Simulation summary

At the PBE+U level, Sr3Mn2MoO9 (space group P63/mmc) shows a max. atomic spin moment ms of 3.980 μB.
According to PBEsol, NaAuCl2 (space group Amm2) (P = 1 GPa) has a volume per atom of 20.7 Å3/atom.
According to PBE, HfTiN (space group Pmn21) (uniaxial strain ε = +1.6% along [010]) has a theoretical energy band gap of 0.00 eV.
According to MACE-MPA-0 (machine-learned potential), TiW2NbC4 (space group Pmm2) (remark: without LO-TO splitting) has a highest optical phonon frequency at Γ of 609 cm^-1.
At the GFN1-xTB (tight binding) level, WZ indium phosphide shows a C44 of 20.26 GPa, a ν_VRH of 0.335, a Vickers hardness (empirical model) of 3.783 GPa, a polycrystalline longitudinal sound velocity of 4.723 km s⁻¹, a vt (polycrystal) of 2.351 km s⁻¹ and a ΘD (elastic) of 262.8 K. Experimentally, InP (F-43m) has a Poisson's ratio of 0.36, a Vickers hardness of 530 kgf/mm² (single crystal), a longitudinal speed of sound of 5.13 km/s and a transverse speed of sound of 3.08 km/s. Experimentally, InP (zincblende, F-43m) has a Debye temperature of 321 K (0 K).
According to PW91, La2FeVS6 (space group Fm-3m) has a near-Fermi-level density of states (DOS, window half-width ≈ 0.2 eV) of 0.835 states/eV per atom, a near-EF spin polarization of 12.08 % and a max. atomic spin moment ms of 2.359 μB.
According to LDA, LiFeNbO4 (space group Imma) (uniaxial strain ε = +1.2% along [100]) has an a of 5.876 angstrom, a length of lattice vector b of 6.076 angstrom, a lattice parameter c of 8.426 angstrom, a mass density of 4.851 g cm⁻³, an average nearest-neighbor distance ⟨dNN⟩ of 1.981 angstrom and a minimum first-shell distance around Li of 1.977 angstrom.
At the PBE level, BeMnFeNi (space group P1) shows a net magnetic moment μ of 0.82 Bohr magnetons per atom.
At the r2SCAN+rVV10 level, Pb3ZrTi2O9 (space group Cmmm) (P = 8 GPa) shows an electron band mass of 0.72 m₀.
At the PBEsol level, FePtNi2 (space group Pmm2) (uniaxial strain ∥ [100]: +1.5%, transverse dimensions constant) shows an average nearest-neighbor distance ⟨dNN⟩ of 2.522 angstrom, a minimum first-shell distance around Fe of 2.452 angstrom and a maximum first-shell bond length around iron of 2.660 angstrom.
According to PBEsol, KScO2 (space group R-3m) (-3% uniaxial strain along [1-100]) has a volume per atom of 13.3 Å3/atom.
At the PBE level, tetragonal BTO (-1.2% biaxial strain parallel to (110)) shows an electron band mass of 0.64 m₀. Measurements on BaTiO3 (P4mm) find an electron mass of 6.5 m_e (n-type).
According to PET-OMAD-S (machine-learned potential), Mg2SbS2 (space group P63/mmc) (remark: doubtful: it includes the strain energy of another functional's geometry) has a formation energy per atom of -0.53 eV/atom.
At the PBEsol level, Ta3FeS6 (space group P6322) shows a near-Fermi-level density of states (DOS, window half-width ≈ 0.4 eV) of 0.365 states/eV per atom, a near-EF spin polarization of 2.24 % and a max. atomic spin moment ms of 0.405 μB.
At the PBE level, V2RhCo3 (space group P63/mmc) shows a formation energy per atom of -0.05 eV/atom.
According to PBEsol, La2Ti2O5S (space group P4/mmm) has a volume per atom of 13.4 Å3/atom.
According to r²SCAN, an atomically thin sheet of Ge3S2Se4 (remark: doubtful) has a CBM depth below vacuum of 5.74 eV.
According to PBE, ferroelectric lithium tantalate (space group R3c) (+2.4% biaxial strain parallel to (0001)) has a lowest zone-center optical phonon frequency (negative if imaginary) of 125.0 cm^-1, an average high-frequency dielectric constant of 5.060, a n∞ (orientational average) of 2.249 and a birefringence Δn (ne − no) of -0.017. Experimentally, unstrained LiTaO3 (R3c) has an electronic permittivity of 4.5 (single crystal, in the basal plane, 300 K, infrared reflectivity fit), a refractive index of 2.18 (at 633 nm, zero field) and a size of the birefringence of 0.006 (single crystal, at 589 nm).
According to PBE, NiAs-type nickel(II) sulfide (uniaxial strain ε = +2% along [1-100]) (remark: doubtful) has a ⟨vF⟩ of 3.453 10⁵ m/s.
According to PW91, CrN (space group I4/mmm) (+2.4% biaxial strain in the (001) plane, other dimensions held) (remark: doubtful) has a near-Fermi-level density of states (DOS, window half-width ≈ 0.4 eV) of 0.514 states/eV per atom.
According to LDA, InBBi2 (space group R3m) (in the unit cell of InBSb2) has a near-Fermi-level density of states (DOS, window half-width ≈ 0.2 eV) of 0.236 states/eV per atom and a ⟨vF⟩ of 5.297 10⁵ m/s.
According to r²SCAN, Cd2ZnSe3 (space group I-4m2) (+2% biaxial strain parallel to (001)) has an a of 4.293 angstrom, a lattice parameter c of 17.60 angstrom, a mass density of 5.396 g cm⁻³, an average nearest-neighbor distance ⟨dNN⟩ of 2.576 angstrom, a minimum first-shell distance around Se of 2.499 angstrom and a maximum first-shell bond length around selenium of 2.655 angstrom.
According to PBEsol, ScInGa2O6 (space group P3m1) (+0.5% biaxial strain parallel to (0001)) has an elastic strain energy of 0.700 meV/atom and a mean in-plane normal stress in the tension-positive convention of 1.851 GPa.
At the PBE+D3(BJ) level, HgSnN2 (space group P-6m2) shows a theoretical energy band gap of 0.00 eV.